With AM05, we obtain for CaF2-type CoSi₂ (+2.25% shear strain between [110] and [001]) an electronic density of states near the Fermi level (within about 0.2 eV) of 0.346 states/eV per atom and an average electron speed at the Fermi level of 7.375 10⁵ m/s.
With vdW-DF-C09, we obtain for NaO₃ in #4 an electronic density of states near the Fermi level (within about 0.2 eV) of 1.132 states/eV per atom.
Calculations on Ni₂GaZn in #194 with DFT-LDA yield an electronic density of states near the Fermi level (within about 0.2 eV) of 0.530 states/eV per atom.
With DFT (PBEsol), we obtain for CsCo₂P₂ in #139 an electronic density of states near the Fermi level (within about 0.2 eV) of 0.433 states/eV per atom, a G_Hill of 46.02 GPa, a Young's modulus (Voigt–Reuss–Hill average) of 110.8 GPa, a stiffness matrix element C11 of 144.2 GPa, a stiffness matrix element C12 of 43.78 GPa and a stiffness matrix element C13 of 29.68 GPa.
Calculations on NbMo₂Se₂Te₄ in #156 with vdW-DF3-opt1 yield an electronic density of states near the Fermi level (within about 0.2 eV) of 0.505 states/eV per atom.
Calculations on TaMoS₃Te in #156 (+2% biaxial strain in the (0001) plane) with r2SCAN+rVV10 (remark: doubtful: a missing or small moment may come from starting with too little spin, or none) yield an electronic density of states near the Fermi level (within about 0.2 eV) of 0.555 states/eV per atom and a maximum local spin moment of 0.000 μ_B.
With vdW-DF-C09, we obtain for LaNiAl₂ in #63 an electronic density of states near the Fermi level (within about 0.2 eV) of 0.621 states/eV per atom.
Calculations on ZrAuAl in P63/mmc (+3% uniaxial strain along [11-20], other dimensions held) with r2SCAN meta-GGA yield an electronic density of states near the Fermi level (within about 0.2 eV) of 0.767 states/eV per atom, an E(ε) − E(0) of 12.33 meV atom⁻¹ and a longitudinal stress in uniaxial tension (+) or compression (−) of 6.704 GPa.